DFT results

Within r2SCAN+rVV10, the ligand transfer F* + Hhfac → hfac* + HF, which hands hfac to the added Zn atom (originally bonded to 5 F) on ZnF₂ (110) with one ZnF₂ unit added (cell area 1.65 nm²) is found to have a O-Zn distance at the transition state (a bond that the reaction forms) of 2.02 Å, a H-F distance at the transition state (a bond that the reaction forms) of 1.28 Å, a H-O distance at the transition state (a bond that the reaction breaks) of 1.08 Å, a F-Zn distance at the transition state (a bond that the reaction breaks) of 2.47 Å and a lower bound on the transition state's imaginary frequency of 99 cm-1.